Calculated properties

initially bare monoclinic HfO2(-111), then modified (added HBr: 6.9 per nm²), recoil ejection of HBr from the surface, kick along the outward normal to the group HBr as a whole, which has no covalent bonds to the surface and whose Br is outermost, 1.31 nm² cell at 0 K, one trajectory after a recoil of 0.3131 eV by r2SCAN molecular dynamics → potential energy change ΔV at 61.3 fs along the trajectory 0.06 eV, potential energy change ΔV at 131.8 fs along the trajectory 0.14 eV, potential energy change ΔV at 220.3 fs along the trajectory 0.19 eV
fully CH$_3$-terminated Si(111) surface, one impact of a neutral 25 eV Ar atom, incident along the normal, on a line that passes 1.03 Å from H 2.3 Å above the top and 1.30 Å from H 2.3 Å above the top, slab at 0 K, depths below the host's highest atom, negative above it by r2SCAN molecular dynamics (remark: one trajectory, not a mean) → potential energy change ΔV at 1.2 fs along the trajectory -0.02 eV, potential energy change ΔV at 7.1 fs along the trajectory 0.18 eV, potential energy change ΔV at 13.1 fs along the trajectory 1.43 eV, potential energy change ΔV at 19.4 fs along the trajectory 4.35 eV, potential energy change ΔV at 26.2 fs along the trajectory 6.30 eV, potential energy change ΔV at 33.6 fs along the trajectory 3.91 eV
α-cristobalite SiO$_2$(101) with 4.9 single silanols per nm², after adding 2.5 HF per nm², one impact of a neutral 50 eV Ar atom, incident along the normal, on a line that passes 1.30 Å from O 1.1 Å below the top and 0.26 Å from Si 2.1 Å below the top, slab at 0 K, depths below the host's highest atom, negative above it by r2SCAN molecular dynamics (remark: one trajectory, not a mean) → potential energy change ΔV at 0.8 fs along the trajectory 0.00 eV, potential energy change ΔV at 5 fs along the trajectory 0.04 eV, potential energy change ΔV at 9.2 fs along the trajectory 0.18 eV, potential energy change ΔV at 13.4 fs along the trajectory 0.43 eV, potential energy change ΔV at 17.6 fs along the trajectory 1.02 eV, potential energy change ΔV at 21.8 fs along the trajectory 4.26 eV